First-principles data

formula & symmetry & case & method & e²qQ/h for ⁶⁹Ga [MHz] & EFG asymmetry (Vxx − Vyy)/Vzz & Voronoi spin population of the atom [electrons] & s-orbital spin population in the atom's PAW sphere [electrons] & Np↑ − Np↓ in the atom's PAW sphere [electrons] & atomic d spin population ρd (PAW sphere) [electrons] \\
\hline
wurtzite gallium(III) nitride & P63mc & Co at the Ga position (CoGa), charge 0, spin 2, about Cs symmetry, nucleus: Ga with 4 N at 1.94 to 1.96 Å, 3.18 Å from the atom with the most spin & DFT-HSE06 & 2.35 & 0.80 & 0.008 & 0.001 & 0.005 & 0.003 \\